Computed values

PET-OMat-S (machine-learned potential) gives the (001) surface of Sc3BiTe2 [Immm] (18.6 Å film) a γ_surf of 0.58 J/m2.
PET-OMat-S (machine-learned potential) gives the MnP-type WP (010) surface (6.5 Å thick) a γ_surf of 1.88 J/m2.
PET-OMat-S (machine-learned potential) gives the Pd₄W (001) surface [I4/m, No. 87] (3.8 Å thick) a γ_surf of 1.82 J/m2.
PBEsol+SOC predicts that the rock-salt PuSb (001) surface (15.4 Å thick) has a γ_surf of 0.78 J/m2.
BEEF-vdW predicts that the Pd₂MgSr (112̄0) surface [R3̄m, No. 166] (13.5 Å thick) (remark: doubtful: it includes the strain energy of another functional's geometry) has a γ_surf of 0.83 J/m2.
DFT (PBEsol) predicts that the Ru₅Ta (101̄0) surface [P6̄2m, No. 189] (16.4 Å thick) has a γ_surf of 3.34 J/m2.
SevenNet-0+D3(BJ) (machine-learned potential) predicts that the ZnCdBa₂O₂S₂ (112̄0) surface [P3m1, No. 156] (4.1 Å thick) has a γ_surf of 0.56 J/m2.
BLYP+SOC predicts that the MnSi₂ (001) surface [I4/mmm, No. 139] (3.7 Å thick) (remark: doubtful: it includes the strain energy of another functional's geometry) has a γ_surf of 1.01 J/m2.
r2SCAN meta-GGA predicts that the NaICl₂ (101̄0) surface [P6₃/mmc, No. 194] (3.8 Å thick) has a γ_surf of 0.10 J/m2.
r²SCAN+SOC gives the CuSiAsS (112̄0) surface [R3m, No. 160] (7.5 Å thick) (remark: doubtful: it includes the strain energy of another functional's geometry) a γ_surf of 0.63 J/m2.
PET-OMAD-S+D3(BJ) (machine-learned potential) gives the ZnBaOS (112̄0) surface [P3m1, No. 156] (6.0 Å thick) a γ_surf of 0.78 J/m2.
DFT (PBEsol) predicts that the MoV₃ (110) surface [Fm3̄m, No. 225] (8.5 Å thick) has a γ_surf of 2.77 J/m2.
HSEsol predicts that the Sn₂Al₃CoZr₃ (101̄0) surface [P6̄2m, No. 189] (6.0 Å thick) (remark: doubtful: it includes the strain energy of another functional's geometry) has a γ_surf of 1.34 J/m2.
DFT (PBEsol) predicts that the InBa (010) surface [Cmcm, No. 63] (12.4 Å thick) has a γ_surf of 0.40 J/m2.
HSE06 hybrid DFT gives the PtSrSb (112̄0) surface [P6̄m2, No. 187] (9.0 Å thick) (remark: doubtful: it includes the strain energy of another functional's geometry) a γ_surf of 0.89 J/m2.
r2SCAN meta-GGA gives the PdTi (110) surface [P4/mmm, No. 123] (9.9 Å thick) a γ_surf of 2.03 J/m2.